{"formula": "gas-phase dissociation Mo(CO)(PMe3)⁺ → Mo(PMe3)⁺ + CO", "xc": "ωB97M-V//ωB97X-D3(BJ)", "remark": "not checked against measurements; far from the other functionals", "energy change on dissociation at 0 K [eV]": 0.98}
{"formula": "the gas-phase dissociation Si(nPr)Cl⁺ → Si(nPr)⁺ + Cl", "xc": "ωB97M-V//ωB97X-D3(BJ)", "remark": "not checked against measurements", "energy change on dissociation at 0 K [eV]": 2.89}
{"formula": "H atom loss from the rearranged gas-phase TaO2H⁺ ion to give TaO2⁺", "xc": "ωB97M-V//ωB97X-D3(BJ)", "remark": "not checked against measurements", "energy change on dissociation at 0 K [eV]": 3.82}
{"formula": "SiHFCl⁻(g) → SiHCl(g) + F⁻(g)", "xc": "ωB97M-V//ωB97X-D3(BJ)", "remark": "not checked against measurements", "energy change on dissociation at 0 K [eV]": 3.80}
{"formula": "gas-phase dissociation Rh(hfac)(cod)⁺ → Rh(hfac) + cod⁺", "case": "cod: 1,5-cyclooctadiene, hfac: hexafluoroacetylacetonato", "xc": "ωB97M-V//ωB97X-D3(BJ)", "remark": "not checked against measurements; a ground state's spin is unsure", "energy change on dissociation at 0 K [eV]": 4.62}
{"formula": "the gas-phase dissociation NiCpH⁺ (rearranged) → NiCp + H⁺", "xc": "ωB97M-V//ωB97X-D3(BJ)", "remark": "not checked against measurements", "energy change on dissociation at 0 K [eV]": 9.24}
{"formula": "RhFCl⁺ → F⁺ + RhCl in the gas phase", "xc": "ωB97M-V//ωB97X-D3(BJ)", "remark": "not checked against measurements; a ground state's spin is unsure", "energy change on dissociation at 0 K [eV]": 10.76}
{"formula": "gas-phase dissociation ZrF4(NHMe2)⁻ → ZrF4⁻ + HNMe2", "xc": "ωB97M-V//ωB97X-D3(BJ)", "remark": "not checked against measurements; the ion is at best metastable; a dipole-bound anion wouldn't show in this basis", "energy change on dissociation at 0 K [eV]": 0.46}
{"formula": "the gas-phase dissociation SiMe2(SH)⁺ → SiMe2⁺ + SH", "xc": "ωB97M-V//ωB97X-D3(BJ)", "remark": "not checked against measurements", "energy change on dissociation at 0 K [eV]": 4.34}
{"formula": "SH⁻ + Ta(SH) fragmentation channel of gas-phase Ta(SH)2⁻", "xc": "ωB97M-V//ωB97X-D3(BJ)", "remark": "not checked against measurements; a ground state's spin is unsure", "energy change on dissociation at 0 K [eV]": 3.03}
{"formula": "gas-phase dissociation HfCp2Cl2⁻ → HfCp2Cl⁻ + Cl", "xc": "ωB97M-V//ωB97X-D3(BJ)", "remark": "not checked against measurements", "energy change on dissociation at 0 K [eV]": 4.88}
{"formula": "gas-phase dissociation SnMe3(dmp)⁺ (rearranged) → SnMe3⁺ + dmp", "case": "dmp: 3-dimethylaminopropyl", "xc": "ωB97M-V//ωB97X-D3(BJ)", "remark": "not checked against measurements", "energy change on dissociation at 0 K [eV]": 2.13}
{"formula": "the gas-phase dissociation TiF4(NCMe)⁻ (in loosely held pieces) → TiF3(NCMe)⁻ + F", "case": "NCMe: acetonitrile", "xc": "ωB97M-V//ωB97X-D3(BJ)", "remark": "not checked against measurements; a ground state's spin is unsure; spin-contaminated", "energy change on dissociation at 0 K [eV]": 6.15}
{"formula": "gas-phase dissociation RuCpEt(CO)2⁻ → RuEt(CO)2⁻ + Cp", "xc": "ωB97M-V//ωB97X-D3(BJ)", "remark": "not checked against measurements", "energy change on dissociation at 0 K [eV]": 2.33}
{"formula": "the gas-phase dissociation CF2ClCF2Cl⁻ (much stretched) → CF2Cl⁻ + CF2Cl", "case": "parent molecule: 1,2-dichlorotetrafluoroethane", "xc": "ωB97M-V//ωB97X-D3(BJ)", "remark": "not checked against measurements", "energy change on dissociation at 0 K [eV]": 2.48}
{"formula": "the gas-phase dissociation ScCl⁺ → Sc + Cl⁺", "xc": "ωB97M-V//ωB97X-D3(BJ)", "remark": "not checked against measurements", "energy change on dissociation at 0 K [eV]": 11.04}
{"formula": "gas-phase dissociation InMe(NHtBu)⁻ → InMe⁻ + NHtBu", "xc": "ωB97M-V//ωB97X-D3(BJ)", "remark": "not checked against measurements", "energy change on dissociation at 0 K [eV]": 2.86}
{"formula": "the gas-phase dissociation OsOCl3⁻ → OsOCl2⁻ + Cl", "xc": "ωB97M-V//ωB97X-D3(BJ)", "remark": "not checked against measurements", "energy change on dissociation at 0 K [eV]": 3.50}
{"formula": "gas-phase dissociation HNEtMe⁺ → C2H5⁺ + NHMe", "case": "parent molecule: ethylmethylamine", "xc": "ωB97M-V//ωB97X-D3(BJ)", "remark": "not checked against measurements", "energy change on dissociation at 0 K [eV]": 3.38}
{"formula": "OH⁻ + TiF2 fragmentation channel of gas-phase TiF2(OH)⁻", "xc": "ωB97M-V//ωB97X-D3(BJ)", "remark": "not checked against measurements", "energy change on dissociation at 0 K [eV]": 4.12}
{"formula": "gas-phase dissociation Hf(CH2tBu)Cl3⁻ → HfCl3 + CH2tBu⁻", "xc": "ωB97M-V//ωB97X-D3(BJ)", "remark": "not checked against measurements", "energy change on dissociation at 0 K [eV]": 4.01}
{"formula": "gas-phase dissociation ReMe⁻ → Re + CH3⁻", "xc": "ωB97M-V//ωB97X-D3(BJ)", "remark": "not checked against measurements", "energy change on dissociation at 0 K [eV]": 2.51}
{"formula": "BHCl2⁺ → Cl⁺ + BHCl in the gas phase", "xc": "ωB97M-V//ωB97X-D3(BJ)", "remark": "not checked against measurements", "energy change on dissociation at 0 K [eV]": 6.97}
{"formula": "the gas-phase dissociation PhNO2⁺ → C6H4NO2 (SMILES O=[N+]([O-])c1[c]cccc1) + H⁺", "case": "parent molecule: nitrobenzene", "xc": "ωB97M-V//ωB97X-D3(BJ)", "remark": "not checked against measurements", "energy change on dissociation at 0 K [eV]": 8.64}